First-principles data

KCsNO8I (space group #119) was studied in MACE-MPA-0 (machine-learned potential) (remark: doubtful: the cell and its end members may not have kept one structure), where its ΔH_mix relative to Cs2NO8I (I-4m2) and K2NO8I (I-4m2) equals 1.633 meV/atom.